Calculated properties

ZrKCs2OBr5 [No. 107] / DFT-PBEsol / volume per atom 34.3 Å³ per atom
CoMgGe [No. 129], biaxially strained by +1.5% in the (001) plane / DFT-r2SCAN / volume per atom 15.4 Å³ per atom
MoSi2-type AlCr2, biaxially strained by +0.8% in the (110) plane / DFT-HSE06 / wavenumber of the lowest-lying optical phonon at the Brillouin zone centre (negative if imaginary) 245.2 1/cm
Ru3Ti [No. 221], keeping the TiCo3 lattice / DFT-PBEsol / wavenumber of the lowest-lying optical phonon at the Brillouin zone centre (negative if imaginary) 231.3 1/cm
In3PAs2 [P63mc] / GFN1-xTB (tight binding) / isotropic shear modulus μ (Hill approximation) 17.48 GPa / Hill-averaged Young's modulus 47.64 GPa / C11 81.97 GPa / C12 47.11 GPa / C13 39.63 GPa / C33 104.9 GPa
SnS2 [R-3m] / r2SCAN+rVV10 / volume per atom 23.3 Å³ per atom
InZrY2O [No. 123] / AM05 / DOS within ~0.2 eV of EF 0.663 states/eV per atom
Bi2LaLi3 [No. 164] / LAK / calculated electronic band gap 0.27 eV